With DFT (PBE), we obtain for strontium titanium hafnium oxide (SrTi2HfO6) (R32, rhombohedral) a near-Fermi-level density of states (DOS, window half-width ≈ 0.2 eV) of 0.388 states/eV per atom, a spin polarisation in the vicinity of the Fermi level of 54.50 % and a largest local magnetic moment (spin contribution) of 0.663 μ_B.